First-principles data

HISS gives Zn on Si's site in Si2N2O [Cmc21] (net spin 2 μB at charge 0 and 1 μB at charge -1, in a metastable form at charge -1) (remark: this method missed its lab check) an E(0/-1) - E_VBM of 1.75 eV and an E_CBM - E(0/-1) of 5.68 eV.

r2SCAN+rVV10 predicts that a surface O atom (bonded to Si, and to Ta of the adsorbate; 0.3 Å below the adsorbate-free surface's top heavy atom) beside the adsorbed product of the step O-TaCl4* + AlMe3 → O-TaMeCl3* + AlMe2Cl (earlier: TaCl5 binds at O-H and loses Cl as HCl) on silanol-terminated SiO2 (α-cristobalite, (101) face) with 4.9 single ≡Si–OH sites per nm² (adsorbed at an areal density of 0.61/nm²) (remark: the product may have lower forms) has an O-Si bond distance of 1.65 angstrom and an O(surface)-Ta(adsorbate) bond distance of 1.88 angstrom.

RPBE//r2SCAN+rVV10 predicts that the reaction Al(Me2amd)* + 2 F* → Al vacancy + AlF2(Me2amd)(g) (Me2amd = N,N'-dimethylacetamidinate) at a top Al atom (originally bonded to 3 O and 3 F) on fluorinated α-Al2O3(0001), with 15.3 F per nm² (1.37 nm² cell) (remark: not checked against measurements) has an energy change on desorption of the etch product of 0.44 eV.

HISS predicts that O-site N in amorphous Ga-Zn mixed oxide ([Ga]:[Zn] = 1:5) (O site, original bond lengths 1.87 Å (Ga) and 2.02, 2.03, 2.12 Å (Zn)) (remark: a learned potential made the glass; not checked against measurements, and a related check on crystals missed; one site in one model) has an E_CBM - E(+1/-1) of 1.57 eV and an E(+1/-1) - E_VBM of 1.83 eV.

CCSD(T)//ωB97X-D3(BJ) gives gaseous TiCl2Br (name: bromodichlorotitanium) (remark: not checked against measurements; a large triples correction) a first adiabatic ionization energy of 8.73 eV.

r2SCAN+rVV10 gives anatase-phase TiO2 with 1 Zn substituted for Ti and 1 O atom removed in a cell of 8 formula units (lowest-energy configuration found, relaxed to zero stress, space group Cm) (remark: not checked against measurements) a ⟨Ti–X⟩ bond length of 1.915 angstrom, a minimum first-shell bond length R_min of Ti of 1.766 angstrom, an ECoN(Ti) of 5.4, a maximum displacement of titanium atoms from their ideal sites of 0.33 angstrom, a ⟨Zn–X⟩ bond length of 2.005 angstrom and a minimum first-shell bond length R_min of Zn of 1.922 angstrom.

DFT-r2SCAN gives an In atom (bonded to 4 O; 2.84 Å from the defect) at interstitial H (charge +1; as a hydroxyl; nearest metals Zn at 2.5 Å, Zn at 2.6 Å, In at 2.6 Å, In at 2.6 Å and In at 2.8 Å) in amorphous mixed oxide of indium, gallium and zinc in the atomic proportions 5:1:6 (remark: not checked against measurements; a learned potential made the glass; without the cell's charged background, about 0.2 eV higher per unit of positive charge; with the core hole its sign may differ) an initial-state contribution to the In 1s binding energy shift from the average over In atoms in the defect-free film of 0.01 eV and a ΔEB(In 1s, initial state) with respect to the same site in the defect-free cell of 0.03 eV.

RPBE//rev-vdW-DF2 predicts that CH2CCHCCH(ads) on CoAl(110) with Al/Co termination (remark: the same calculation in rev-vdW-DF2 missed its lab check on binding energies) has a free energy of adsorption with harmonic vibrational contributions at 200 °C and 10 Pa of -1.48 eV, a free energy of adsorption with harmonic vibrational contributions at 300 °C and 10 Pa of -1.16 eV and a free energy of adsorption with harmonic vibrational contributions at 400 °C and 10 Pa of -0.85 eV.

ωB97M-V//ωB97X-D3(BJ) predicts that gaseous IrH2Cl (name: chlorodihydridoiridium) has an Ir 5d AO contribution to the excess-electron MO (optimized anion) of 86 %, a Cl 3p AO contribution to the excess-electron MO (optimized anion) of 12 % and a root-mean-square radius of the excess electron's orbital at the optimized anion geometry of 1.4 angstrom.

rev-vdW-DF2 gives TiN adsorbed on N/Ti-terminated TiN(100) a q_Bader(ads) of -0.18 e, a ΔWF on adsorption, 1.07 nm² per adsorbate of 0.34 eV and a highest harmonic vibrational frequency of the adsorbate of 821 1/cm.

rev-vdW-DF2//r2SCAN+rVV10 gives the removal of one surface atom as InCl3(g) on initially bare InP(110), after adsorbing 8.2 Cl per nm² (1.47 nm² cell) (remark: not checked against measurements; a rebuilt layer, which a real surface needn't reach; an upper bound) a ΔE_rem (minimum over sites found, any ligands supplied by the surface) of 1.95 eV.

r2SCAN+rVV10//rev-vdW-DF2 gives the reaction CH3Cl* → CH3* + Cl* on Si-terminated tetragonal MoSi2(112) (remark: the same calculation in rev-vdW-DF2 missed its lab check) a forward activation barrier from the adsorbed reactant of 0.73 eV and an apparent activation barrier, referenced to the gas-phase reactant of 0.33 eV.

r2SCAN+rVV10 predicts that the reaction N-H* + Hf(NMe2)4 → N-Hf(NMe2)3* + HNMe2 (Hf(NMe2)4 = tetrakis(dimethylamido)hafnium) at a full inhibitor layer of butyltrihydroxysilane (bound by Si(nBu)(OH)3 + NH2* → SiC4H11O3* + NH3; 3.4 per nm²) on amorphous Si3N4, surface groups: 4.3 NH2/nm² + 4.3 NH/nm² (supercell area of 1.16 nm²) (remark: not checked against measurements; from a constrained structure, not a true saddle; its edge-sharing tetrahedra may be unusually reactive; one patch of a glass that a learned potential made; the slab has a lower form) has a saddle-point energy relative to the isolated reactants of 5.96 eV, an ETS − EIS, with the adsorbed state as initial state (IS) of 6.76 eV and a ΔETS = ETS(with inhibitor) − ETS(without inhibitor), best site on each surface of 6.87 eV.

scalar-relativistic LDA predicts that a two-atom system of uncharged P and Tc in free space (lowest-energy state found, with respect to the isolated atoms) (remark: not checked against measurements) has an interaction energy ΔE_int at 0.5 Å of 1195.8 eV, an interaction energy ΔE_int at 0.6 Å of 683.1 eV, an interaction energy ΔE_int at 0.7 Å of 416.4 eV, an interaction energy ΔE_int at 0.8 Å of 261.1 eV, an interaction energy ΔE_int at 0.9 Å of 162.8 eV and an interaction energy ΔE_int at 1 Å of 99.08 eV.

HSE06 on r2SCAN geometries gives an O atom (bonded to 3 In and 1 Ga; 3.31 Å from the defect) at an O vacancy (charge +2; the missing O was bonded to 2 In, 1 Ga and 1 Zn; nearest metals Zn at 2.1 Å, In at 2.4 Å, Ga at 2.5 Å, In at 2.7 Å and Zn at 3.3 Å) in amorphous mixed oxide of indium, gallium and zinc in the atomic proportions 3:1:1 (remark: such values missed their lab check; a learned potential made the glass; includes a lasting rearrangement of the glass) a ¹⁷O quadrupolar coupling constant C_Q of -1.28 MHz.

r2SCAN+rVV10 predicts that molybdenum at an interstitial site in trigonal tellurium (remark: the spin is unsure; a lower state may be missing) has an unpaired electron number in the q = +3 state of 1, an unpaired electron number in the q = +2 state of 2, a Mo local moment for q = +3 (PAW sphere) of 0.95 μ_B and a Mo local moment for q = +2 (PAW sphere) of 1.55 μ_B.

r2SCAN on r2SCAN+rVV10 geometries gives a Cl atom (bonded to Si; one of 5 alike) of intact adsorbed Si2Cl6 on pristine NiSi(010) in the Pnma setting with b as the smallest lattice parameter (adsorbed at an areal density of 0.89/nm²) (remark: the thin slab distorts; the surface is metastable, as it has a lower form; at best metastable, as a reacted form is lower) a Bader atomic charge q(Cl) in the electronic ground state of -0.72 e and an initial-state ΔBE(Cl 2p3/2) range across like atoms (max − min) of 0.22 eV.

DFT-HSE06 gives tetragonal SnNi2Zr2 [P4/mbm] (structure optimized with r2SCAN) a vF (Fermi-surface average) of 5.59 ×10⁵ m/s.

RPBE on r2SCAN geometries gives one impact of a neutral 25 eV H atom on bare Cu(111) (incident along the normal, on a line that passes 0.71 Å from Cu at the top and 1.90 Å from Cu at the top, slab at 0 K, at the moment of the greatest force on the projectile) (remark: not checked against measurements; one trajectory, not a mean; leaves out the loss to the electrons, which may be larger) an E_pot − E_pot(slab at rest, projectile at ∞) of 10.53 eV.

RPBE on rescaled r2SCAN geometries predicts that fluorine hopping between interstitial positions in tetragonal Ti2N (dititanium nitride) [P42/mnm] (remark: not checked against measurements) has a classical migration barrier in the [001] direction (no zero-point correction) of 0.11 eV and a diffusion barrier along [001] with r2SCAN zero-point correction of 0.11 eV.

ωB97X-D3(BJ) gives the product complex of the gas-phase protolysis ZrF4 + HCl → ZrClF3 + HF (singlet) an interatomic distance R(Zr-F) for the bond cleaved during the reaction of 2.46 angstrom, a Mayer bond order for the zirconium–fluorine bond that undergoes cleavage in the reaction of 0.20, an interatomic distance R(H-Cl) for the bond cleaved during the reaction of 2.32 angstrom, a Mayer bond order for the hydrogen–chlorine bond that undergoes cleavage in the reaction of 0.07, a Zr-Cl bond distance (bond that forms during the reaction) of 2.40 angstrom and a MBO(Zr–Cl) for the bond formed during the reaction of 0.88.

transition-state theory on rev-vdW-DF2//r2SCAN+rVV10 gives the reaction RuO4 → RuO3* + O* at a full inhibitor layer of butylamine (bound by BuNH2 → C4H10N* + ½ H2; 2.5 per nm²) on clean (0001) facet of Ru (1.57 nm² periodic slab, gas held at 10 Pa) (remark: not checked against measurements; from a constrained structure, not a true saddle; its electronic state is in doubt; with estimated vibrations) an Arrhenius Ea of the reaction from the adsorbed state at 250 °C of 0.57 eV, a log10 k_fwd (k_fwd in s⁻¹, adsorbed reactant) at 250 °C of 7.7, a lg(k_rev/s⁻¹), T = 250 °C of 9.5 and a log10(r_fwd / s⁻¹) per site at 250 °C, reverse reaction neglected of 4.3.

ωB97X-D3(BJ) predicts that gaseous ZrCpF2⁻ (singlet, anion of: (cyclopentadienyl)difluorozirconium) has a q_Hirshfeld(Zr) of 0.17 e, a net Hirshfeld charge on the C₅H₅ ligand of -0.47 e and a Hirshfeld charge on each F atom of -0.35 e.

r2SCAN+rVV10 on rescaled rev-vdW-DF2 geometries gives substitutional I at the Si site 0.6 Å below the Co/Si-terminated CoSi(100) surface (I moves off-site on relaxation) (remark: the same calculation in rev-vdW-DF2 missed its lab check on pure metals; the slab may have a lower magnetic state) a solute segregation energy (zero at the corresponding site 4.4 Å deep, negative where this site is more stable) of -5.42 eV.

r2SCAN+rVV10 gives Se-for-S substitution in a suspended 2H Janus WSSe monolayer a most stable charge state for EF at midgap of 0.00 e.

scalar-relativistic r2SCAN gives a two-atom system of uncharged Ne and Xe in free space (different orbitals for different spins, lowest state found) an expectation value of S² at a separation of 1.1 Å of 0.00, an expectation value of S² at a separation of 1.2 Å of 0.00, an expectation value of S² at a separation of 1.3 Å of 0.00, an expectation value of S² at a separation of 1.4 Å of 0.00, an expectation value of S² at a separation of 1.5 Å of 0.00 and an expectation value of S² at a separation of 1.6 Å of 0.00.

transition-state theory on r2SCAN+rVV10 gives one NO molecule in Si40O40N18C10H14 model of amorphous SiOCN with 11 at.% hydrogen (at the bottleneck of one simulation cell, centered 1.88 Å from the nearest atom of the unperturbed glass, shortest guest–host contact N···H 2.02 Å) (remark: not checked against measurements; the glass is a bond-switching model; the search can miss sites where the gas takes an electron or reacts; the gas only turns or shifts at the saddle; uncertain by an order of magnitude or more; a real film may be far more permeable) a log10 of that cell's dilute-gas permeability in mol/(m s Pa) at 200 °C of -15.6 and a log10 of that cell's dilute-gas permeability in mol/(m s Pa) at 400 °C of -15.4.

HSE06 on r2SCAN geometries predicts that an O atom (bonded to 1 In, 1 Ga and 1 Zn; to 2 In, 1 Ga and 1 Zn without the defect; 2.85 Å from the defect) at an O vacancy (charge 0; the missing O was bonded to 1 In, 2 Ga and 1 Zn; nearest metals In at 1.7 Å, Ga at 2.0 Å, Zn at 2.1 Å, Ga at 2.2 Å and In at 3.7 Å) in amorphous mixed oxide of indium, gallium and zinc in the atomic proportions 3:1:2 (remark: such values missed their lab check; a learned potential made the glass; it may ionize in a larger cell; the sign means little, as η is near 1) has a ¹⁷O quadrupolar coupling constant C_Q of 4.74 MHz.

DFT (LDA) gives Y-doped rutile TiO2 with 2 Y replacing Ti and 1 O vacancy per 24 formula units (lowest-energy arrangement identified, zero stress, space group P1, ideal rutile cell setting with a ≤ b) (remark: not checked against measurements; the rutile cell can't hold a distortion that may lower it; undoped rutile TiO2 comes out much too soft; includes local shifts around the defects) a mean Ti polar displacement along the a axis of 0.017 angstrom, an avg. Ti polar shift ∥ b of 0.027 angstrom and a mean Ti polar displacement along the c axis of 0.000 angstrom.

DFT-r2SCAN gives an O atom (bonded to 3 Ga; 3.63 Å from the defect) at interstitial H (charge +1; as a hydroxyl; nearest metals Ga at 2.5 Å, Ga at 2.5 Å, Ga at 2.7 Å, Ga at 2.8 Å and Ga at 3.1 Å) in non-crystalline In-Ga oxide of metal composition In:Ga = 1:5 (remark: not checked against measurements; a learned potential made the glass; without the cell's charged background, about 0.2 eV higher per unit of positive charge; with the core hole its sign may differ) an initial-state contribution to the O 1s binding energy shift from the average over O atoms in the defect-free film of 0.29 eV and a ΔEB(O 1s, initial state) with respect to the same site in the defect-free cell of 0.08 eV.

PBE0-D3(BJ) on r2SCAN+rVV10 geometries gives the reaction Si-N + H2S → Si-SH + H-N of one molecule with one Si-N bond in hydrogenated a-SiCN containing 39 atom % H (Si36N22C28H54 supercell) (Si bonded to 2 N and 2 C is attacked and N bonded to 1 H and 2 Si leaves, its remaining bonds at 116° and 118° to the one 1.77 Å bond chosen for a low TS) (remark: the glass is a bond-switching model) a calculated Eg (Γ point, unreacted cell without the molecule) of 5.49 eV and a calculated Γ-point band gap of the supercell in the pre-reaction complex of 5.61 eV.

DFT-r2SCAN gives a Zn atom (bonded to 4 O; 3.78 Å from the defect) at interstitial H (charge -1; as a hydroxyl; nearest metals Ga at 2.4 Å, In at 2.6 Å, Ga at 2.7 Å, Zn at 2.8 Å and In at 3.3 Å) in amorphous InGaZnO4 (remark: not checked against measurements; a learned potential made the glass; it may ionize in a larger cell; metals trap two of the electrons, and in HSE06 such forms are almost never as stable as charge +1; without the cell's charged background, about 0.2 eV higher per unit of positive charge; with the core hole its sign may differ) an initial-state contribution to the Zn 1s binding energy shift from the average over Zn atoms in the defect-free film of 0.12 eV and a ΔEB(Zn 1s, initial state) with respect to the same site in the defect-free cell of -0.15 eV.